Calculated properties

DFT (PBEsol) predicts that RhCo3 (space group Pm-3m) has a DOS within ~0.2 eV of EF of 1.373 states/eV per atom, a Fermi-surface average of vF of 3.045 10⁵ m/s, a spin polarization P close to the Fermi level of -39.01 %, a Hill shear modulus of 111.6 GPa, a Young's modulus E in the Hill approximation of 287.4 GPa and an elastic stiffness constant C11 of 310.4 GPa.
r2SCAN meta-GGA predicts that Ag5In4 (space group P-1) has a DOS within ~0.2 eV of EF of 0.309 states/eV per atom.
r2SCAN+SOC gives a Ti4Pd4Zn(001) slab (space group I4/mmm) (3.8 Å thick) a DOS within ~0.2 eV of EF of 1.201 states/eV per atom.
r2SCAN meta-GGA predicts that Pd8Sn (space group I4/mmm) has a DOS within ~0.2 eV of EF of 0.995 states/eV per atom.